According to r2SCAN+rVV10, the etch step Cl2(g) → Cl (held as an anion, near the surface but with no covalent bond to it) + Cl (on a further Ge and a further Si), with the surface's Ge-Si parted (the first reaction of Cl2 near the Si-Ge back bond of (*Ge)2(*GeCl)SiCl) on Si0.5Ge0.5(100)-(2×1), with one Cl on each dimer atom (near the site: one Ge that starts bonded to Si at 2.38, Ge at 2.44, Ge at 2.44 and Ge at 2.45 Å, 1.22 nm² cell) (remark: one random arrangement of the alloy) has a μ⊥(TS) − μ⊥(initial surface) per cell, positive toward the vacuum of -0.05 e Å, a net charge on the reacting Ge atom at the transition state from Hirshfeld population analysis of -0.01 e, a net charge on the reacting Si atom at the transition state from Hirshfeld population analysis of 0.11 e and a change Δp in the outward component of the cell's electric dipole moment from the starting surface to the final state with products adsorbed of -0.63 e Å.
At the r2SCAN+rVV10 level, the reaction SiH2Cl2(g) + H* → SiH2Cl* + HCl(g) (exchange with a surface group; the molecule's Si atom gives one of its own H atoms to the leaving group, and takes the surface's) at a surface Si atom on H-terminated 4H-SiC(11-20) (simulation box cross-sectional area: 1.07 nm2) shows a difference in surface-normal dipole per cell, reacted surface without any gaseous product minus the step's starting surface (positive towards the vacuum) of -0.21 e Å.
At the r2SCAN+rVV10 level, the etch step (*N)2(*NH)SiF + H2O(g) → (*N)(*NH)SiF(OH) + *NH (H2O breaking the Si-N back bond (to *N)) on (0001) face of beta-Si3N4 bearing 6.0 fluorine atoms and 6.0 NH groups per square nanometer (simulation box with 1.50 nm² in-plane area) shows a change Δp in the outward component of the cell's electric dipole moment from the starting surface to the final state with products adsorbed of 0.08 e Å.
According to r2SCAN+rVV10, the etch step (*O)3Si(OH) + HF(g) + H2O(g) → (*O)3SiF + H2O(g) + H2O(g) (HF replacing OH, with H2O as the proton's relay) on (10-10) face of α-quartz SiO2 carrying 7.6 vicinal silanol groups per nm² (simulation box with 1.31 nm² in-plane area) has a shift in the out-of-plane dipole per cell relative to the pre-step surface (positive toward vacuum, after reaction and loss of any volatile product) of 0.00 e Å.
According to r2SCAN+rVV10, the etch step (*NH)2(*O)Si(OH) + H2O(g) → (*NH)2Si(OH)2 + *OH (H2O breaking the Si-O back bond) on NH2/OH/NH-terminated a-Si2N2O (1.7, 3.4 and 3.4 groups/nm², respectively) (1.18 nm² slab cell, reaction at the Si with starting bonds of 1.62 and 1.66 Å to O and 1.70 and 1.73 Å to N, of which the 1.66 Å one is cleaved) (remark: its edge-sharing tetrahedra may be unusually reactive; one patch of a glass that a learned potential made; one site of one small amorphous model; the surface is metastable, as it has a lower form) has a change Δp in the outward component of the cell's electric dipole moment from the starting surface to the final state with products adsorbed of -0.15 e Å.
According to r2SCAN+rVV10, the reaction SiH3* → SiH2* + H* (decomposition of an adsorbed fragment; the group's H moves to a surface Al atom that is two bonds from its site, and its Si atom bonds to a surface As atom that is three or more bonds from its site) at two bonded surface atoms (Al-SiH3 and As-H) on otherwise clean AlAs(110) surface (simulation box cross-sectional area: 1.36 nm2) has a change in the slab's outward dipole per supercell on going from the initial surface to the saddle point of 0.18 e Å and a surface-normal dipole change per cell (outward positive), from the surface before the step to the adsorbed products of 0.16 e Å.